First-principles data

r2SCAN gives BaCu2As2 (space group P4/mmm) a zz component of the Ba electric-field-gradient tensor in its principal axis system of -4.68 ×10²¹ V/m², a η of the EFG at Ba of 0.00, a magnitude of the Ba quadrupole coupling constant of 26.7 MHz, a position of the highest-frequency peak in the barium NQR spectrum of 13.3 MHz, a zz component of the Cu electric-field-gradient tensor in its principal axis system of 1.12 ×10²¹ V/m² and a η of the EFG at Cu of 0.12.
r2SCAN gives SrBi2F8 (space group C2/m, monoclinic) a zz component of the Sr electric-field-gradient tensor in its principal axis system of 5.80 ×10²¹ V/m², a η of the EFG at Sr of 0.07, a magnitude of the Sr quadrupole coupling constant of 42.7 MHz, a position of the highest-frequency peak in the strontium NQR spectrum of 7.12 MHz, a zz component of the Bi electric-field-gradient tensor in its principal axis system of 9.50 ×10²¹ V/m² and a η of the EFG at Bi of 0.51.
r2SCAN predicts that La2MgIn2 (space group C2/m, monoclinic) has a zz component of the Mg electric-field-gradient tensor in its principal axis system of -0.91 ×10²¹ V/m², a η of the EFG at Mg of 0.97, a magnitude of the Mg quadrupole coupling constant of 4.39 MHz and a position of the highest-frequency peak in the magnesium NQR spectrum of 1.17 MHz.
r²SCAN+U gives CsKPuBr6 (space group Cc) a zz component of the Cs electric-field-gradient tensor in its principal axis system of 1.30 ×10²¹ V/m², a η of the EFG at Cs of 0.49, a magnitude of the Cs quadrupole coupling constant of 0.108 MHz, a position of the highest-frequency peak in the cesium NQR spectrum of 0.023 MHz, a zz component of the K electric-field-gradient tensor in its principal axis system of 0.31 ×10²¹ V/m² and a η of the EFG at K of 0.52.
r2SCAN predicts that SrNiPtAl5 (space group Imm2, orthorhombic) has a zz component of the Sr electric-field-gradient tensor in its principal axis system of 7.08 ×10²¹ V/m², a η of the EFG at Sr of 0.22, a magnitude of the Sr quadrupole coupling constant of 52.2 MHz, a position of the highest-frequency peak in the strontium NQR spectrum of 8.67 MHz, a zz component of the Ni electric-field-gradient tensor in its principal axis system of 1.21 ×10²¹ V/m² and a η of the EFG at Ni of 0.86.
r2SCAN gives TaNi12In3 (space group P4/mmm) a zz component of the Ta electric-field-gradient tensor in its principal axis system of 2.85 ×10²¹ V/m², a η of the EFG at Ta of 0.00, a magnitude of the Ta quadrupole coupling constant of 219 MHz and a position of the highest-frequency peak in the tantalum NQR spectrum of 46.9 MHz.
r2SCAN gives Ca3NS (space group C2/c, monoclinic) a zz component of the N electric-field-gradient tensor in its principal axis system of 0.61 ×10²¹ V/m², a η of the EFG at N of 0.70, a magnitude of the N quadrupole coupling constant of 0.301 MHz and a position of the highest-frequency peak in the nitrogen NQR spectrum of 0.278 MHz.
r2SCAN predicts that Sc3Pd4In (space group R-3m, rhombohedral) has a zz component of the In electric-field-gradient tensor in its principal axis system of 1.01 ×10²¹ V/m², a η of the EFG at In of 0.00, a magnitude of the In quadrupole coupling constant of 18.9 MHz and a position of the highest-frequency peak in the indium NQR spectrum of 3.15 MHz.
r²SCAN+rVV10 predicts that PbAcO2I (space group P21/m, monoclinic) has a zz component of the Pb electric-field-gradient tensor in its principal axis system of -20.0 ×10²¹ V/m², a η of the EFG at Pb of 0.16, a zz component of the Ac electric-field-gradient tensor in its principal axis system of 17.1 ×10²¹ V/m², a η of the EFG at Ac of 0.27, a zz component of the I electric-field-gradient tensor in its principal axis system of -5.52 ×10²¹ V/m² and a η of the EFG at I of 0.99.
r²SCAN+rVV10 predicts that Tl3Bi2NpTe6 (space group C2/m, monoclinic) has a zz component of the Bi electric-field-gradient tensor in its principal axis system of -6.89 ×10²¹ V/m², a η of the EFG at Bi of 0.19, a magnitude of the Bi quadrupole coupling constant of 70.3 MHz and a position of the highest-frequency peak in the bismuth NQR spectrum of 11.7 MHz.
r2SCAN gives LiAgPu2Se4 (space group P2/m, monoclinic) a zz component of the Li electric-field-gradient tensor in its principal axis system of 0.021 ×10²¹ V/m², a η of the EFG at Li of 0.29, a magnitude of the Li quadrupole coupling constant of 0.021 MHz, a position of the highest-frequency peak in the lithium NQR spectrum of 0.011 MHz, a zz component of the Ag electric-field-gradient tensor in its principal axis system of 0.95 ×10²¹ V/m² and a η of the EFG at Ag of 0.24.
r²SCAN+rVV10 gives Sr4N2Cl5 (space group Immm, orthorhombic) a zz component of the N electric-field-gradient tensor in its principal axis system of -5.69 ×10²¹ V/m², a η of the EFG at N of 0.25, a magnitude of the N quadrupole coupling constant of 2.81 MHz and a position of the highest-frequency peak in the nitrogen NQR spectrum of 2.28 MHz.
r2SCAN gives BaBeF4 (space group Pnma) a zz component of the Ba electric-field-gradient tensor in its principal axis system of 8.18 ×10²¹ V/m², a η of the EFG at Ba of 0.36, a magnitude of the Ba quadrupole coupling constant of 46.7 MHz, a position of the highest-frequency peak in the barium NQR spectrum of 23.8 MHz, a zz component of the Be electric-field-gradient tensor in its principal axis system of -0.126 ×10²¹ V/m² and a η of the EFG at Be of 0.45.
r²SCAN+rVV10 gives C14H12CdN6O2S2 (space group P21/c, monoclinic) a zz component of the S electric-field-gradient tensor in its principal axis system of 21.4 ×10²¹ V/m², a η of the EFG at S of 0.19, a magnitude of the S quadrupole coupling constant of 35.8 MHz and a position of the highest-frequency peak in the sulfur NQR spectrum of 18.0 MHz.
r2SCAN gives Ti2RuAl (space group P4/mmm, tetragonal) a zz component of the Ti electric-field-gradient tensor in its principal axis system of -1.64 ×10²¹ V/m², a η of the EFG at Ti of 0.00, a magnitude of the Ti quadrupole coupling constant of 9.82 MHz, a position of the highest-frequency peak in the titanium NQR spectrum of 2.10 MHz, a zz component of the Ru electric-field-gradient tensor in its principal axis system of -1.49 ×10²¹ V/m² and a η of the EFG at Ru of 0.00.
r2SCAN predicts that K2Mg(SO4)2·2H2O (space group P-1, triclinic) has a zz component of the K electric-field-gradient tensor in its principal axis system of -1.60 ×10²¹ V/m², a η of the EFG at K of 0.11, a magnitude of the K quadrupole coupling constant of 2.34 MHz, a position of the highest-frequency peak in the potassium NQR spectrum of 1.17 MHz, a zz component of the Mg electric-field-gradient tensor in its principal axis system of -1.31 ×10²¹ V/m² and a η of the EFG at Mg of 0.74.
r2SCAN predicts that Mg2CoRuSb2 (space group Ibam, orthorhombic) has a zz component of the Sb electric-field-gradient tensor in its principal axis system of -13.4 ×10²¹ V/m², a η of the EFG at Sb of 0.08, a magnitude of the Sb quadrupole coupling constant of 176 MHz and a position of the highest-frequency peak in the antimony NQR spectrum of 52.7 MHz.
r2SCAN predicts that Ti2TeS2 (space group P21/m, monoclinic) has a zz component of the Te electric-field-gradient tensor in its principal axis system of 7.77 ×10²¹ V/m² and a η of the EFG at Te of 0.62.
r2SCAN predicts that AgNO3 (space group R3m, rhombohedral) has a zz component of the O electric-field-gradient tensor in its principal axis system of 21.3 ×10²¹ V/m², a η of the EFG at O of 0.78, a magnitude of the O quadrupole coupling constant of 13.2 MHz and a position of the highest-frequency peak in the oxygen NQR spectrum of 3.61 MHz.
r2SCAN predicts that KNa2RhF6 (space group P21/c, monoclinic) has a zz component of the K electric-field-gradient tensor in its principal axis system of -4.24 ×10²¹ V/m², a η of the EFG at K of 0.34, a magnitude of the K quadrupole coupling constant of 6.19 MHz, a position of the highest-frequency peak in the potassium NQR spectrum of 3.15 MHz, a zz component of the Na electric-field-gradient tensor in its principal axis system of -0.86 ×10²¹ V/m² and a η of the EFG at Na of 0.37.
r²SCAN+U gives CdCrF6 (space group R-3) a zz component of the Cd electric-field-gradient tensor in its principal axis system of -0.86 ×10²¹ V/m², a η of the EFG at Cd of 0.00, a zz component of the Cr electric-field-gradient tensor in its principal axis system of 10.6 ×10²¹ V/m², a η of the EFG at Cr of 0.00, a magnitude of the Cr quadrupole coupling constant of 38.5 MHz and a position of the highest-frequency peak in the chromium NQR spectrum of 19.3 MHz.
r2SCAN predicts that ordered Mg0.5Zn0.5O (space group Pmc21, orthorhombic) has a zz component of the Mg electric-field-gradient tensor in its principal axis system of 0.42 ×10²¹ V/m², a η of the EFG at Mg of 0.72, a magnitude of the Mg quadrupole coupling constant of 2.03 MHz, a position of the highest-frequency peak in the magnesium NQR spectrum of 0.561 MHz, a zz component of the Zn electric-field-gradient tensor in its principal axis system of 0.82 ×10²¹ V/m² and a η of the EFG at Zn of 0.54.
r²SCAN+rVV10 gives C15H11Br2N3Zn (space group C2/c, monoclinic) a zz component of the Zn electric-field-gradient tensor in its principal axis system of 3.27 ×10²¹ V/m², a η of the EFG at Zn of 0.26, a magnitude of the Zn quadrupole coupling constant of 9.66 MHz, a position of the highest-frequency peak in the zinc NQR spectrum of 2.86 MHz, a zz component of the Br electric-field-gradient tensor in its principal axis system of 21.6 ×10²¹ V/m² and a η of the EFG at Br of 0.17.
r2SCAN gives TaNb3Mo (space group P-1) a zz component of the Ta electric-field-gradient tensor in its principal axis system of 1.92 ×10²¹ V/m², a η of the EFG at Ta of 0.91, a magnitude of the Ta quadrupole coupling constant of 147 MHz and a position of the highest-frequency peak in the tantalum NQR spectrum of 28.6 MHz.
r2SCAN predicts that Rb6RuF12 (space group R-3) has a zz component of the Rb electric-field-gradient tensor in its principal axis system of -6.64 ×10²¹ V/m², a η of the EFG at Rb of 0.57, a magnitude of the Rb quadrupole coupling constant of 21.4 MHz, a position of the highest-frequency peak in the rubidium NQR spectrum of 11.3 MHz, a zz component of the Ru electric-field-gradient tensor in its principal axis system of 0.51 ×10²¹ V/m² and a η of the EFG at Ru of 0.00.
r2SCAN predicts that Ca3ThPu2N6 (space group C2/m, monoclinic) has a zz component of the Th electric-field-gradient tensor in its principal axis system of 33.0 ×10²¹ V/m², a η of the EFG at Th of 0.18, a magnitude of the Th quadrupole coupling constant of 2479 MHz and a position of the highest-frequency peak in the thorium NQR spectrum of 739 MHz.
r2SCAN predicts that TiTaCrRu (space group P4mm, tetragonal) has a zz component of the Ru electric-field-gradient tensor in its principal axis system of -2.76 ×10²¹ V/m², a η of the EFG at Ru of 0.00, a magnitude of the Ru quadrupole coupling constant of 30.7 MHz and a position of the highest-frequency peak in the ruthenium NQR spectrum of 9.20 MHz.
r²SCAN+rVV10 predicts that K6WP4 (space group P63mc) has a zz component of the W electric-field-gradient tensor in its principal axis system of 1.31 ×10²¹ V/m² and a η of the EFG at W of 0.00.
r²SCAN+rVV10 gives NH4Be2(BO3)F2 (space group R3, rhombohedral) a zz component of the N electric-field-gradient tensor in its principal axis system of 1.06 ×10²¹ V/m², a η of the EFG at N of 0.00, a magnitude of the N quadrupole coupling constant of 0.525 MHz, a position of the highest-frequency peak in the nitrogen NQR spectrum of 0.394 MHz, a zz component of the B electric-field-gradient tensor in its principal axis system of 2.62 ×10²¹ V/m² and a η of the EFG at B of 0.00.
r2SCAN gives Fe2Ni (space group P-3m1) a zz component of the Fe electric-field-gradient tensor in its principal axis system of -1.18 ×10²¹ V/m², a η of the EFG at Fe of 0.00, a zz component of the Ni electric-field-gradient tensor in its principal axis system of -2.30 ×10²¹ V/m², a η of the EFG at Ni of 0.00, a magnitude of the Ni quadrupole coupling constant of 9.01 MHz and a position of the highest-frequency peak in the nickel NQR spectrum of 4.51 MHz.
r2SCAN predicts that NaP7 (space group I41/acd) has a zz component of the Na electric-field-gradient tensor in its principal axis system of -1.05 ×10²¹ V/m², a η of the EFG at Na of 0.03, a magnitude of the Na quadrupole coupling constant of 2.64 MHz and a position of the highest-frequency peak in the sodium NQR spectrum of 1.32 MHz.
r2SCAN predicts that Ra2MgMoO6 (space group Fm-3m) has a zz component of the Ra electric-field-gradient tensor in its principal axis system of 0.00 ×10²¹ V/m², a zz component of the Mg electric-field-gradient tensor in its principal axis system of 0.00 ×10²¹ V/m², a zz component of the Mo electric-field-gradient tensor in its principal axis system of 0.00 ×10²¹ V/m², a zz component of the O electric-field-gradient tensor in its principal axis system of 2.04 ×10²¹ V/m², a η of the EFG at O of 0.00 and a magnitude of the O quadrupole coupling constant of 1.26 MHz.